Ge1 Li2 S1 Se2 (Cmc2₁) | r2SCAN+rVV10 | ρ: 3.43 g/cm³ | E_hull (compound itself excluded from the hull): 17 meV atom⁻¹ | crystal binding energy relative to isolated atoms: 3.55 eV atom⁻¹
B2 Cr2 Si1 (P6₃/mmc) | r2SCAN meta-GGA | ρ: 5.28 g/cm³ | E_hull (compound itself excluded from the hull): 75 meV atom⁻¹ | crystal binding energy relative to isolated atoms: 5.08 eV atom⁻¹ | electronic density of states at the Fermi level N(E_F): 0.43 per eV per atom
MgB4O7 (Pmn21) | r2SCAN meta-GGA | electronic part of the relative permittivity at the r²SCAN level: 2.81
potassium palladium hydride (K₂PdH₄) (P4/mmm) | r2SCANh | E_form: -0.37 eV atom⁻¹